DFT results

At the RPBE//rev-vdW-DF2 level, SiI2/CoSi(100) with mixed Co/Si termination (remark: the same calculation in rev-vdW-DF2 missed its lab check; some starts fell apart, so it may be short-lived) shows a ΔE_ads (negative for stable adsorption) of -2.39 eV and a formation energy (gas-phase references: HI, SiH4, H2) of -2.42 eV.
At the r2SCAN+rVV10 level, Hf0.5Zr0.5O2 in the polar orthorhombic Pca2_1 structure with Y replacing 6.25% of the cations and O vacancies on 1.56% (compensating) and 3.12% (uncompensated) of the O sites (stress-free, one quasi-random Hf15Zr15Y2O61 cell) shows a ρ of 7.997 g/cm3 and an effective polar phonon frequency of 304 1/cm.
At the RPBE//rev-vdW-DF2 level, the reaction Ru(tmm)(CO)3(g) + SiCl4(g) → Ru(s) + SiCl2(g) + 2 C2H2(g) + 3 CO(g) + 2 HCl(g) (tmm: trimethylenemethane) (remark: this method missed its lab check, putting depositions too far uphill) shows a reaction energy (electronic) of 9.09 eV, a ΔG_rxn (200 °C, each gas at 1 bar) of 4.06 eV, a ΔG_rxn (300 °C, each gas at 1 bar) of 3.14 eV and a ΔG_rxn (400 °C, each gas at 1 bar) of 2.21 eV.
At the ωB97M-V//ωB97X-D3(BJ) level, gaseous SnF4(thf) (name: tetrafluoro(tetrahydrofuran)tin) shows a contribution of tin 5s atomic orbitals to the molecular orbital holding the excess electron in the dissociated anion of 43 %, a contribution of fluorine 2p atomic orbitals to the molecular orbital holding the excess electron in the dissociated anion of 33 %, a contribution of tin 5p atomic orbitals to the molecular orbital holding the excess electron in the dissociated anion of 18 %, an excess-electron orbital weight outside the occupied shells of the isolated atoms (dissociated anion) of 5 % and a root-mean-square radius of the orbital occupied by the excess electron in the dissociated anion of 1.8 Å.